{"compound": "silicon", "system": "Sn-Co pair (Sn_Si–Coᵢ)", "method": "r²SCAN", "remark": "at or just beyond a band edge in HSE06", "transition level above valence band (+1/0) [eV]": 0.56}
{"compound": "C₁₁H₁₀Cu₂I₂N₂S", "space_group": "P1̄", "method": "r2SCAN+rVV10 with HSE06 band edges", "n type limit below conduction band [eV]": 0.86}
{"compound": "CuNiS₂(001)", "space_group": "Cmc2₁", "system": "top layer half a layer of S, then Ni", "method": "r²SCAN", "work function [eV]": 5.47}
{"compound": "nickel disulfide", "space_group": "R3̄m", "method": "r2SCAN+rVV10", "formation energy [eV per atom]": -0.32, "measured": "NiS2 (Pa-3): formation enthalpy = -131.38 kJ/mol, or -0.45389 eV/atom (298 K)"}